First-principles data

monoclinic Li<sub>5</sub>Cr<sub>3</sub>O<sub>7</sub> (P2<sub>1</sub>/m)
functional: r²SCAN, with faces that a learned potential relaxed and DFT didn't
formation energy of a 5 nm particle, from slabs that a learned potential relaxed and DFT didn't: -2.245 eV per atom

hexagonal CaZnOSe (P6<sub>3</sub>mc), face: (1 0 4)
functional: r²SCAN, with faces that a learned potential relaxed and DFT didn't
formation energy of a 5 nm particle, from slabs that a learned potential relaxed and DFT didn't: -1.881 eV per atom

NdCuO2 (P63/mmc)
functional: r²SCAN, with faces that a learned potential relaxed and DFT didn't
formation energy of a 5 nm particle, from slabs that a learned potential relaxed and DFT didn't: -2.302 eV per atom

rhombohedral LiGdOSe (R-3m), face: (0 0 1)
functional: r²SCAN, with faces that a learned potential relaxed and DFT didn't
formation energy of a 5 nm particle, from slabs that a learned potential relaxed and DFT didn't: -2.515 eV per atom

orthorhombic LaTi<sub>3</sub>SnBi<sub>3</sub> (Fmmm)
functional: r²SCAN, with faces that a learned potential relaxed and DFT didn't
formation energy of a 5 nm particle, from slabs that a learned potential relaxed and DFT didn't: -0.328 eV per atom

GdZnGa (P-6m2), face: (0 0 1)
functional: r²SCAN, with faces that a learned potential relaxed and DFT didn't
formation energy of a 5 nm particle, from slabs that a learned potential relaxed and DFT didn't: -0.387 eV per atom

trigonal Y<sub>2</sub>O<sub>2</sub>(CN<sub>2</sub>) (P-3m1)
functional: r²SCAN, with faces that a learned potential relaxed and DFT didn't
formation energy of a 5 nm particle, from slabs that a learned potential relaxed and DFT didn't: -2.286 eV per atom

trigonal Ag<sub>2</sub>CoO<sub>2</sub> (P-3m1), face: (0 0 1)
functional: r²SCAN, with faces that a learned potential relaxed and DFT didn't
formation energy of a 5 nm particle, from slabs that a learned potential relaxed and DFT didn't: -0.649 eV per atom

rhombohedral HoOF
functional: r²SCAN, with faces that a learned potential relaxed and DFT didn't
formation energy of a 5 nm particle, from slabs that a learned potential relaxed and DFT didn't: -4.166 eV per atom

hexagonal Y<sub>2</sub>Ni<sub>2</sub>I (P-6m2)
functional: r²SCAN+rVV10, with faces that a learned potential relaxed and DFT didn't
formation energy of a 5 nm particle, from slabs that a learned potential relaxed and DFT didn't: -0.557 eV per atom

trigonal Tl<sub>2</sub>EuTe<sub>2</sub> (P-3m1), face: (0 0 1)
functional: r²SCAN, with faces that a learned potential relaxed and DFT didn't
formation energy of a 5 nm particle, from slabs that a learned potential relaxed and DFT didn't: -0.890 eV per atom